{"formula": "Li2Ga2Se3Te", "sg": "C2, No. 5", "xc": "r²SCAN", "atomic volume [Å³/atom]": 24.9}
{"formula": "KAsF6 (potassium hexafluoroarsenate(V))", "sg": "R-3, No. 148", "xc": "GGA-PBEsol", "remark": "doubtful: the cell may not be fully relaxed", "min. optical phonon freq. at Γ (imag. as negative) [cm-1]": 30.82}
{"formula": "Ni4ZnSb", "sg": "C2/m, No. 12", "xc": "MACE-MPA-0 (machine-learned potential)", "formation energy per atom [eV per atom]": -0.11}
{"formula": "Ag2SnSb2", "sg": "R-3m", "case": "on the lattice of Au2SnSb2", "xc": "r²SCAN", "average nearest-neighbor distance ⟨d_NN⟩ [angstrom]": 2.853, "average distance from the Ag site to its 6 nearest neighbors [angstrom]": 2.856}